Computed values

Calculations on cubic PbCa3 [No. 221] with PBEsol yield a formation energy of -0.4 eV per atom.
Calculations on rhombohedral ordered Mg0.5Hg0.5Se [No. 160] with PBE yield a formation energy of -0.7 eV per atom.
With PBE, we obtain for trigonal Hf2CP [No. 164] a formation energy of -0.9 eV per atom.
With PBEsol, we obtain for CaCN2 [R-3m] a formation energy of -1.0 eV per atom. Experiment gives it a formation enthalpy of -352 kJ/mol (298 K).